Computed values

Compound; Functional; Remark; Result
WSTe/WS2 vdW heterojunction; r²SCAN+rVV10 with HSE06 band edges; -; conduction band offset (WSTe relative to WS2) 0.777 eV
Bi2Te2S/In2Se3-down vdW heterojunction; r²SCAN+rVV10 with HSE06 band edges; -; conduction band offset (Bi2Te2S relative to In2Se3-down) -0.955 eV
LaOCl/ZrSeS vdW heterojunction; r²SCAN+rVV10 with HSE06 band edges; -; conduction band offset (LaOCl relative to ZrSeS) 2.74 eV
MgAl2Se4/SnSe2 vdW heterojunction; r²SCAN+rVV10 with HSE06 band edges; unreliable, as it has next to no gap; conduction band offset (MgAl2Se4 relative to SnSe2) 1.58 eV
SnSe2/HfNI vdW heterojunction; r²SCAN+rVV10 with HSE06 band edges; -; conduction band offset (SnSe2 relative to HfNI) -1.19 eV
WTeS on Mo0.25W0.75Te2; r²SCAN+rVV10 with HSE06 band edges; -; conduction band offset (WTeS relative to Mo0.25W0.75Te2) -0.692 eV
PtSeS on WSSe; r²SCAN+rVV10 with HSE06 band edges; -; conduction band offset (PtSeS relative to WSSe) -1.19 eV
SnS/ZnPS3 vdW heterojunction; r²SCAN+rVV10 with HSE06 band edges; -; conduction band offset (SnS relative to ZnPS3) 0.398 eV
WSe2/MoTe2 vdW heterojunction; r²SCAN+rVV10 with HSE06 band edges; -; conduction band offset (WSe2 relative to MoTe2) 0.230 eV
CdCl2 on Sb2Te3; r²SCAN+rVV10 with HSE06 band edges; -; conduction band offset (CdCl2 relative to Sb2Te3) 0.917 eV
CdBr2/Bi2Se3 vdW heterojunction; r²SCAN+rVV10 with HSE06 band edges; -; conduction band offset (CdBr2 relative to Bi2Se3) 1.89 eV
ZrNI/W0.25Mo0.75S2 vdW heterojunction; r²SCAN+rVV10 with HSE06 band edges; -; conduction band offset (ZrNI relative to W0.25Mo0.75S2) -0.153 eV